Crystal & Symmetry & System & experiment & Functional & Remark & Result \\
\hline
PrMn2Si2B & P4/mmm & - & - & r2SCAN & 4f moments left out & magnetic moment per atom 0.88 μB per atom \\
ZrTi2O & Cmmm & - & - & the RPA on formation and cohesion (on r²SCAN's orbitals) & from hcp Zr and hcp Ti & formation energy E_f at the RPA level -1.51 eV/atom \\
TiTaSi & Fmmm & - & - & the RPA on the bulk modulus (on r²SCAN's orbitals) & - & bulk modulus K calculated within the RPA 182 GPa \\
GeMoO4 & I4_1md & (112)-oriented surface & - & r2SCAN & - & specific surface energy 1.01 J/m2 \\
AuGaI4 & I-4 & - & - & DD-r²SCANH with spin-orbit coupling & - & calculated electronic band gap 2.95 eV \\
CuCrZrSe4 & P4_122 & - & - & r2SCAN & - & theoretical density 5.67 g/cc; decomposition energy ΔE_d (compound minus competing phases) 3 meV atom⁻¹; cohesive energy 4.34 eV/atom \\
InTi4N3 & P6_3/mmc & - & - & r2SCAN & - & compression modulus 203 GPa \\
CuCd2GaTe4 & I-4 & light: lamp, lifetime: 1, gap: HSE06, bands: semilocal & - & a photovoltaic cell's simulation (drift-diffusion, with HSE06's gap and AMSET on r²SCAN's bands) & - & photovoltaic efficiency η under lamplight 7.72 %; open-circuit photovoltage under lamp light 0.29 V; short-circuit current per unit incident power under lamp illumination 451 mA/W; fill factor (FF) under the lamp 59 % \\
MnVTe3 & P-31c & (2-1-12)-oriented surface & - & r2SCAN & - & E_vac − E_F 5.08 eV \\
AlPSe2S2 & P222 & (011) surface & - & r2SCAN & perhaps lowered by a distortion & specific surface energy 0.24 J/m2 \\
HfVF6 & Fm-3m & - & - & r²SCAN+U & - & shear modulus G 35 GPa; elastic modulus 93 GPa \\
HoPt5Si & P4/mmm & (001)-oriented surface & - & r2SCAN & - & E_vac − E_F 5.15 eV \\
Rh2FeGa & Fm-3m & - & - & r2SCAN & - & largest atomic magnetic moment 3.42 μ_B; magnetization 0.97 T; absolute value of the spin polarization at E_F 76 %; magnetic energy difference ΔE = E_other − E_FM (lowest-energy other order) 115 meV per magnetic atom \\
η-carbide Mo4Co2C & - & - & - & r2SCAN & - & magnetic moment per atom 0.27 μB per atom \\
Na2LaTa2O7 & I4/mmm & - & - & r2SCAN & - & magnetic moment per atom 0.00 μB per atom \\
BiNb2O6 & C2/m & - & - & PBEsol+DMFT at 600 K, paramagnetic & - & ratio of the DMFT effective mass to the band mass 1.45; DMFT Sommerfeld coefficient per mole of formula units 15.9 mJ/(mol K²); highest DMFT-calculated instantaneous local moment along the quantization axis 1.41 μ_B; maximum persistent local magnetic moment along one axis in the paramagnetic state (DMFT) 0.30 μ_B; paramagnetic DMFT band gap 0.0 eV \\
Hf2CoAl3 & P6_3/mmc & - & - & r2SCAN & - & largest atomic magnetic moment 1.21 μ_B; magnetization 0.21 T; absolute value of the spin polarization at E_F 68 %; magnetic energy difference ΔE = E_other − E_FM (lowest-energy other order) 40 meV per magnetic atom \\
MnSn & P6/mmm & - & - & r2SCAN & - & shear modulus G 48 GPa; elastic modulus 116 GPa \\
β-Ti3Au & Pm-3n & (110)-oriented surface & - & r2SCAN & - & E_vac − E_F 3.93 eV \\
Mn5(TeO3)4Cl2 & P2_1/c & - & - & r²SCAN+U+rVV10 & - & compression modulus 41 GPa \\
Y2S3 & C2/m & - & Y2S3 (P21/m): cohesive energy = 5.91 eV per atom (heats of formation); Y2S3 (monoclinic, P21/m): density = 3.91 g/cm³ & r2SCAN & - & theoretical density 3.51 g/cc; decomposition energy ΔE_d (compound minus competing phases) 22 meV atom⁻¹; cohesive energy 5.81 eV/atom \\
Hf3Si2 & P4/mbm & - & density = 10.92 g/cm³ (U3Si2 type) & r2SCAN & - & theoretical density 10.96 g/cc; decomposition energy ΔE_d (compound minus competing phases) -21 meV atom⁻¹; cohesive energy 6.53 eV/atom; DOS at the Fermi level 0.64 per eV per atom \\
MnS & P6_3/mmc & - & MnS (Fm-3m): cohesive energy = 773.7 kJ/mol (298.15 K, atomisation enthalpy at 298 K); MnS (α, Fm-3m): density = 3.99 g/cm³ (pycnometry) & r2SCAN & - & theoretical density 4.24 g/cc; decomposition energy ΔE_d (compound minus competing phases) 30 meV atom⁻¹; cohesive energy 4.18 eV/atom \\
Ba2MgP2 & Cmc21 & (011) surface & - & r²SCAN+rVV10 & - & specific surface energy 0.74 J/m2 \\